1. rhombohedral B6 Ta1 V2 (R3̄m, No. 166): r²SCAN calculated E_gap 0.0 eV